Compound, Symmetry, System, Theory, Remark, Formation enthalpy [eV]
Ti3Nb2CN4, I4mm, "neutral N vacancy (site 2 of 4), 50-atom cell, from the pure elements", HSE06, doubtful: it includes the strain energy of another functional's geometry, 2.6
Pt2GeSi, Pmc21, "neutral Pt vacancy (V_Pt) (site 1 of 4), vs. pure elements, 32 atoms/cell", PET-OMAD-S (machine-learned potential), -, 1.5
LaIr3Ni2, P6/mmm, "neutral Ir-on-Ni antisite (Ir_Ni), vs. pure elements, 36 atoms/cell", PET-OMat-S (machine-learned potential), -, 0.4
Mg3Pb3S4Se2, C2, "neutral Mg vacancy (V_Mg) (next to 2 S and 2 Se), vs. pure elements, 36 atoms/cell", PET-OMat-S (machine-learned potential), -, 3.3
Ba2CaPd3Bi4, P-4m2, "neutral Pd vacancy (V_Pd) (5-fold site), vs. pure elements, 30 atoms/cell", r²SCAN, -, 0.9
Ta2Ru3Si2, R3m, "neutral Si-on-Ru antisite (Si_Ru) (site 1 of 3), vs. pure elements, 28 atoms/cell", PBEsol, -, 3.4
In2AsSb, Pm, "neutral In vacancy (V_In) (site 3 of 6), vs. pure elements, 24 atoms/cell", PBEsol+D3(BJ), doubtful: it includes the strain energy of another functional's geometry, 2.6
SrGeV2O8, P-3, "neutral O vacancy (1-fold site), 36-atom cell, from the pure elements", vdW-DF-cx, doubtful: it includes the strain energy of another functional's geometry, 4.2